Simulation summary

BaAs (space group P-6m2, hexagonal); RPA@r2SCAN; enthalpy of formation -1.2 eV atom⁻¹
CsRbCu4Cl4I2 (space group Pm, monoclinic); SG4; enthalpy of formation -0.9 eV atom⁻¹
NiCo2CuAl4 (space group R-3m, rhombohedral); MACE-MPA-0 (machine-learned potential); enthalpy of formation -0.5 eV atom⁻¹
SrSb4O6Br2 (space group I4/mmm, tetragonal); PBEsol (remark: doubtful: it includes the strain energy of another functional's geometry); enthalpy of formation -1.4 eV atom⁻¹
Ti3GeO (space group Pm-3m, cubic); HSE06 (remark: doubtful); enthalpy of formation -1.3 eV atom⁻¹
CeCuPb (space group P63/mmc); HSE06; enthalpy of formation -0.8 eV atom⁻¹
VIr4Co3 (space group I4/mmm, tetragonal); r2SCAN (remark: doubtful); enthalpy of formation -0.2 eV atom⁻¹
BiAsSe3 (space group P21/m); r2SCAN; enthalpy of formation -0.2 eV atom⁻¹
W2TiSe6 (space group P-6m2, hexagonal); PBEsol (remark: doubtful: it includes the strain energy of another functional's geometry); enthalpy of formation -0.7 eV atom⁻¹
SrTiB4 (space group P6/mmm); r2SCAN; enthalpy of formation -0.5 eV atom⁻¹
CrMnAs (space group P4/nmm); PET-OMat-S (machine-learned potential); enthalpy of formation -0.1 eV atom⁻¹
HfGe7N8O4 (space group Imm2, orthorhombic); SCAN (remark: doubtful: it includes the strain energy of another functional's geometry); enthalpy of formation -0.6 eV atom⁻¹